PBEsol+U predicts that Cu4Hg2SiGeS8 (Pm) (remark: doubtful: it includes the strain energy of another functional's geometry) has an excess enthalpy over a mechanical mixture of Pmn21 Cu2HgSiS4 and Pmn21 Cu2HgGeS4 of 0.881 meV per atom.